## Si(001)-(2×1) with all other surface sites capped by H, reaction SiH2Cl2(g) → SiHCl2* + H* (dissociative adsorption) at neighbouring atoms of two dimers in one row (bare Si and bare Si), 2.36 nm² cell
HSE06-D3(BJ)//r2SCAN+rVV10 results
remark: r2SCAN+rVV10 missed its lab check on barriers; a barrierless path may exist
transition-state energy relative to the adsorbed state: 0.14 eV
transition-state energy relative to the separated reactants: -0.44 eV
activation energy of the reverse reaction: 2.34 eV
overall barrier height, largest energy difference between any state and a later, higher one: 0.14 eV

## hydroxylated α-cristobalite SiO2(101) with 4.9 single silanols per nm², reaction O-SiMe2(NMe2)* + H2O + H2O → O-SiMe2(OH)* + HNMe2 + H2O (co-reactant's ligand exchange; following O-H* + SiMe2(NMe2)2 → O-SiMe2(NMe2)* + HNMe2; the grafted Si is bonded to one O of the surface), 1.63 nm² cell
HSE06-D3(BJ)//r2SCAN+rVV10 results
remark: r2SCAN+rVV10 missed its lab check on barriers
transition-state energy relative to the adsorbed state: 0.84 eV
transition-state energy relative to the separated reactants: 0.06 eV
activation energy of the reverse reaction starting from the adsorbed products: 1.29 eV
ΔE‡_overall, largest rise from any state to a subsequent one, desorption step included: 0.94 eV